GGA-PBEsol predicts that ordered In<sub>0.5</sub>Al<sub>0.25</sub>Ga<sub>0.25</sub>P<sub>0.5</sub>As<sub>0.5</sub> (#6) has a bulk modulus of 68 GPa.